Computed values

Ti5Nb2Co2Zn (space group P4/mbm) | DFT-r2SCAN | first-neighbor distance r(Ti–Co): 2.36 Å | first-neighbor distance r(Ti–Zn): 2.68 Å | first-neighbor distance r(Nb–Co): 2.85 Å
K6Fe3Br14 (space group P1) | r2SCAN+U+rVV10 | first-neighbor distance r(Fe–Br): 2.35 Å | first-neighbor distance r(K–Br): 3.17 Å
K2AuTaSe4 (space group Fddd) | r2SCAN+rVV10 | first-neighbor distance r(Ta–Se): 2.42 Å | first-neighbor distance r(Au–Se): 2.62 Å | first-neighbor distance r(K–Se): 3.40 Å
Cs2PdSe2 (space group Immm) | r2SCAN+rVV10 | first-neighbor distance r(Pd–Se): 2.51 Å | first-neighbor distance r(Cs–Se): 3.62 Å